First-principles data

Task: estimate the LDA result for a Pd substitutional on Ca (Pd$_\text{Ca}$) in brownmillerite dicalcium aluminate (25% Pd-doped).
Answer: calculated highest occupied to lowest unoccupied eigenvalue gap 0.000 eV

Q: What does r2SCAN give for a Ga substitutional on Al (Ga$_\text{Al}$) in AlFe$_{4}$W in F-43m, cubic (1/4 substitution)?
A: The lattice parameter a is 6.718 Å, the avg. dopant–NN distance (16 neighbors) is 2.819 Å and the per-atom volume change ΔV/V$_{0}$ is 0.134 %.

Q: What does r2SCAN give for a neutral interstitial lithium atom (Li_i) in K3ZnF6 in I4/m, No. 87 (30-atom cell)?
A: The largest host-atom relaxation distance is 0.859 Å.

Task: estimate the HSE06 result for the (010) surface of Ge9C in Cm (7.7 Å film).
Answer: calculated minimum direct band gap 0.570 eV

Task: estimate the SevenNet-l3i5 (machine-learned potential) result for CaAlAsO in P63mc.
Answer: lowest q = 0 optical phonon frequency ν$_{opt}$ (minus sign if imaginary) 57.25 cm⁻¹

Task: estimate the PBEsol result for Se substituting for S (3-fold site) in a sheet of Sc2S3 (1 in 21).
Answer: substitution energy E$_{sub}$ 0.42 eV

Q: What does r2SCAN50 give for Al$_{3}$Ga$_{3}$InN$_{7}$ in R3m, rhombohedral?
A: The calculated max. energy gap near E$_{F}$ is 5.046 eV and the calculated highest occupied to lowest unoccupied eigenvalue gap is 5.046 eV.

Task: estimate the BEEF-vdW result for MoGe$_{2}$ (molybdenum digermanide) in Pnma, orthorhombic.
Answer: density of states within about 0.4 eV of the Fermi energy 0.161 states/eV per atom

Task: estimate the PBEsol result for Ru$_{4}$Zr$_{5}$Sc in P4/mmm, tetragonal.
Answer: stiffness matrix element C33 203.2 GPa, stiffness matrix element C44 55.40 GPa, ν (Hill average) 0.310, polycrystalline longitudinal elastic wave velocity v$_{l}$ 5.230 km/s, shear sound speed (polycrystalline) 2.745 km/s and Debye temperature (elastic) 349.3 K

Q: What does HSE06 give for InNi$_{2}$Zr$_{2}$(110) surface in Cmmm, orthorhombic (7.5 Å slab) (remark: doubtful: it includes the strain energy of another functional's geometry)?
A: The surface energy σ is 2.01 J/m^2.

Q: What does PBEsol give for FeCrVSi in F-43m, cubic (remark: without LO-TO splitting)?
A: The ω$_{max}$(Γ) is 366 cm⁻¹.

Q: What does optPBE-vdW give for a neutral Sc-on-Ag antisite (site 2 of 3) in Sc6IrAg5 in C2/m (36-atom cell)?
A: The density of states within about 0.4 eV of the Fermi energy is 0.973 states/eV per atom.